formula & symmetry & case & method & softest optical mode frequency at q = 0 (negative if unstable) [cm^-1] \\
\hline
CdSnGeZnO$_4$ & #6 & +4.5% shear deformation between [010] and [001] & r2SCAN+D3(BJ) & 58.97 \\
SrCaLa$_4$In$_2$N$_2$ & #139 & +3.6% strain applied along the [110] axis & r²SCAN & -125.3 \\
lead tin sulfide (Pb$_3$SnS$_4$) & #12 & (001) in-plane biaxial strain of -1.5% & SevenNet-l3i5 (machine-learned potential) & -26.01 \\
SnGe3STe3 & Pm & - & GGA-PBEsol & 46.57 \\